1. MgNi2IrC (space group P4/mmm): DFT-r2SCAN absolute local spin moment on Ni including SOC 0.32 Bohr magnetons